compound; space group; system; theory; result
Ca4ClF7; Pm; -; DD-PBE0; calculated E_gap 9.94 eV
BaAg3Si; I4mm; -; hybrid DFT (HSE06); lowest optical phonon frequency at Γ (imaginary shown as negative) 27.32 cm⁻¹
MnP-type NiSi; -; +0.75% [010] uniaxial strain; DFT (PBEsol); "total EPC strength λ 0.196; electronic mean free path ℓ at room temperature 16.24 nm"
Pb3BeN2O; P4/mmm; -; MACE-MPA-0 (machine-learned potential); lowest optical phonon frequency at Γ (imaginary shown as negative) -205.2 cm⁻¹